* shorted capacitor of tetragonal (P4mm) PbZr0.5Ti0.5O3 (001) between Ru(0001) electrodes, 11 cation planes thick, ending in (Zr,Ti)O2, ordered alloy, hcp Ru strained to fit the film, abrupt single-domain model, at the interface that the polarization points toward: r2SCAN+rVV10 (remark: not checked against measurements) areal number density of film O to electrode Ru contacts 5.2 per nm², d_min(O_film–Ru_electrode) 2.21 Å, mean contact distance between the film's oxygen and the electrode's ruthenium atoms 2.26 Å, areal number density of film Ti to electrode Ru contacts 12.6 per nm², d_min(Ti_film–Ru_electrode) 2.43 Å, mean contact distance between the film's titanium and the electrode's ruthenium atoms 3.04 Å
* short-circuited Ru(0001)/Hf₀.₅Zr₀.₅O₂(111)/Ru(0001) capacitor with a polar Pca2_1 film, 6 cation planes thick, ordered alloy, hcp Ru strained to fit the film, abrupt single-domain model, polarization counted from cubic fluorite, with Hf in place of all the outermost cations at its top interface, polarized toward the top interface, at the interface that the polarization points away from: r2SCAN+rVV10 (remark: not checked against measurements) areal number density of film O to electrode Ru contacts 11.0 per nm², d_min(O_film–Ru_electrode) 1.98 Å, mean contact distance between the film's oxygen and the electrode's ruthenium atoms 2.18 Å, areal number density of film Zr to electrode Ru contacts 17.7 per nm², d_min(Zr_film–Ru_electrode) 2.95 Å, mean contact distance between the film's zirconium and the electrode's ruthenium atoms 3.44 Å
* shorted capacitor of tetragonal (P4mm) BaTiO3 (001) between Ru(0001) electrodes, 11 cation planes thick, ending in BaO, hcp Ru strained to fit the film, single domain, at the interface that the polarization points away from: r2SCAN+rVV10 (remark: not checked against measurements; an interface reacted) areal number density of film O to electrode Ru contacts 7.4 per nm², d_min(O_film–Ru_electrode) 1.97 Å, mean contact distance between the film's oxygen and the electrode's ruthenium atoms 2.09 Å, areal number density of film Ba to electrode Ru contacts 27.6 per nm², d_min(Ba_film–Ru_electrode) 3.31 Å, mean contact distance between the film's barium and the electrode's ruthenium atoms 3.75 Å